Simulation summary

1. zinc blende boron monophosphide (F4̄3m, No. 216), Cr on the B site (CrB), q = +1, spin state 2S = 2: r²SCAN on-site force constant of Cr (in any direction) 19.6 eV/Å²
2. β-carborundum, Cr on the C site (CrC), net charge +1 e, 3 unpaired e⁻, Cr relaxed off-site as in an interstitial-vacancy complex: PBEsol on-site force constant of Cr (softest direction) 12.4 eV/Å², on-site force constant of Cr (intermediate direction) 27.3 eV/Å², on-site force constant of Cr (stiffest direction) 27.3 eV/Å²
3. IGZO (R3m, No. 160), Cr on the Ga site (CrGa), ordered approximant, q = +1 defect with 2 unpaired e⁻: r²SCAN on-site force constant of Cr (softest direction) 15.3 eV/Å², on-site force constant of Cr (intermediate direction) 38.3 eV/Å², on-site force constant of Cr (stiffest direction) 38.3 eV/Å²